First-principles data

Formula & Symmetry & Theory & Remark & Result & measured \\
\hline
defect chalcopyrite CdAl$_{2}$Te$_{4}$ & I-4, no. 82 & r²SCAN+rVV10 & - & maximum eigenvalue of the hole effective-mass tensor 0.85 mₑ; separation ΔE between the top valence band and the next lower band at the hole band edge 0.00 eV; minimum CB to CB+1 separation ΔE$_{min}$ around the CBM 0.27 eV; minimum splitting between the top two valence bands near the VBM 0.00 eV; splitting between the spin-up and spin-down conduction band minima 0.00 eV; depth of the highest opposite-spin valence state below the valence band maximum 0.00 eV & - \\
orthorhombic ZnGeP$_{2}$ & Pmc2$_{1}$, no. 26 & DFT (r2SCAN) & - & maximum eigenvalue of the hole effective-mass tensor 1.10 mₑ; separation ΔE between the top valence band and the next lower band at the hole band edge 0.30 eV; minimum CB to CB+1 separation ΔE$_{min}$ around the CBM 0.05 eV; minimum splitting between the top two valence bands near the VBM 0.22 eV; splitting between the spin-up and spin-down conduction band minima 0.00 eV; depth of the highest opposite-spin valence state below the valence band maximum 0.00 eV & ZnGeP2 (chalcopyrite, I-42d): hole mass = 0.5 m_e \\
rhombohedral CaZn$_{2}$O$_{3}$ & R3m, no. 160 & DFT (r2SCAN) & - & maximum eigenvalue of the hole effective-mass tensor 3.77 mₑ; separation ΔE between the top valence band and the next lower band at the hole band edge 0.00 eV & - \\
Na2CaSbH & P4/mmm & r²SCAN+rVV10 & - & maximum eigenvalue of the hole effective-mass tensor 0.53 mₑ; separation ΔE between the top valence band and the next lower band at the hole band edge 2.29 eV; minimum CB to CB+1 separation ΔE$_{min}$ around the CBM 0.00 eV; minimum splitting between the top two valence bands near the VBM 0.00 eV; splitting between the spin-up and spin-down conduction band minima 0.00 eV; depth of the highest opposite-spin valence state below the valence band maximum 0.00 eV & - \\
triclinic Ga$_{2}$SiO$_{5}$ & P-1, no. 2 & DFT (r2SCAN) & - & maximum eigenvalue of the hole effective-mass tensor 5.62 mₑ; separation ΔE between the top valence band and the next lower band at the hole band edge 0.28 eV; minimum CB to CB+1 separation ΔE$_{min}$ around the CBM 1.78 eV; minimum splitting between the top two valence bands near the VBM 0.02 eV; splitting between the spin-up and spin-down conduction band minima 0.00 eV; depth of the highest opposite-spin valence state below the valence band maximum 0.00 eV & - \\
rock-salt MnO & Fm-3m & DFT (r2SCAN) & - & maximum eigenvalue of the hole effective-mass tensor 1.43 mₑ; separation ΔE between the top valence band and the next lower band at the hole band edge 0.00 eV; minimum CB to CB+1 separation ΔE$_{min}$ around the CBM 1.62 eV; minimum splitting between the top two valence bands near the VBM 0.00 eV; splitting between the spin-up and spin-down conduction band minima 0.00 eV; depth of the highest opposite-spin valence state below the valence band maximum 0.00 eV & - \\
tetragonal NaMnSb & P4/nmm, no. 129 & r²SCAN+rVV10 & - & maximum eigenvalue of the hole effective-mass tensor 4.71 mₑ; separation ΔE between the top valence band and the next lower band at the hole band edge 0.00 eV; minimum CB to CB+1 separation ΔE$_{min}$ around the CBM 0.00 eV; minimum splitting between the top two valence bands near the VBM 0.00 eV & - \\
orthorhombic Li$_{2}$SnTeO$_{6}$ & Pnn2, no. 34 & DFT (r2SCAN) & - & maximum eigenvalue of the hole effective-mass tensor 9.00 mₑ; separation ΔE between the top valence band and the next lower band at the hole band edge 0.23 eV; minimum CB to CB+1 separation ΔE$_{min}$ around the CBM 1.59 eV; minimum splitting between the top two valence bands near the VBM 0.10 eV; splitting between the spin-up and spin-down conduction band minima 0.00 eV; depth of the highest opposite-spin valence state below the valence band maximum 0.00 eV & - \\
orthorhombic BaInSbO & Pmn2$_{1}$, no. 31 & DFT (r2SCAN) & or more & maximum eigenvalue of the hole effective-mass tensor 50 mₑ & - \\
rhombohedral YH$_{2}$Br & R-3m, no. 166 & r²SCAN+rVV10 & or more & maximum eigenvalue of the hole effective-mass tensor 50 mₑ & - \\
monoclinic Ca$_{2}$InS$_{2}$Br$_{3}$ & C2/m, no. 12 & r²SCAN+rVV10 & or more & maximum eigenvalue of the hole effective-mass tensor 50 mₑ & - \\
OsSb2 & Pnnm & r²SCAN+rVV10 & - & maximum eigenvalue of the hole effective-mass tensor 0.80 mₑ; separation ΔE between the top valence band and the next lower band at the hole band edge 0.00 eV; minimum CB to CB+1 separation ΔE$_{min}$ around the CBM 0.58 eV; minimum splitting between the top two valence bands near the VBM 0.00 eV; larger of the average electron and hole effective masses 0.66 mₑ & - \\
tetragonal PbSiO$_{4}$ & I4$_{1}$/amd, no. 141 & DFT (r2SCAN) & - & maximum eigenvalue of the hole effective-mass tensor 7.72 mₑ; separation ΔE between the top valence band and the next lower band at the hole band edge 0.14 eV; minimum CB to CB+1 separation ΔE$_{min}$ around the CBM 1.92 eV; minimum splitting between the top two valence bands near the VBM 0.11 eV; splitting between the spin-up and spin-down conduction band minima 0.00 eV; depth of the highest opposite-spin valence state below the valence band maximum 0.00 eV & - \\
monoclinic ordered BiI$_{0.5}$Br$_{0.5}$ & C2/m, no. 12 & r²SCAN+rVV10 & - & maximum eigenvalue of the hole effective-mass tensor 0.76 mₑ; separation ΔE between the top valence band and the next lower band at the hole band edge 0.47 eV; minimum CB to CB+1 separation ΔE$_{min}$ around the CBM 0.16 eV; minimum splitting between the top two valence bands near the VBM 0.36 eV; larger of the average electron and hole effective masses 0.43 mₑ & - \\
trigonal CaSnTeO$_{6}$ & P312, no. 149 & DFT (r2SCAN) & - & maximum eigenvalue of the hole effective-mass tensor 8.84 mₑ; separation ΔE between the top valence band and the next lower band at the hole band edge 0.38 eV; minimum CB to CB+1 separation ΔE$_{min}$ around the CBM 3.06 eV; minimum splitting between the top two valence bands near the VBM 0.12 eV; splitting between the spin-up and spin-down conduction band minima 0.00 eV; depth of the highest opposite-spin valence state below the valence band maximum 0.00 eV & - \\
monoclinic MnSbSe$_{2}$Cl & C2/m, no. 12 & r²SCAN+rVV10 & - & maximum eigenvalue of the hole effective-mass tensor 8.19 mₑ; separation ΔE between the top valence band and the next lower band at the hole band edge 0.30 eV; minimum CB to CB+1 separation ΔE$_{min}$ around the CBM 0.39 eV; minimum splitting between the top two valence bands near the VBM 0.20 eV & - \\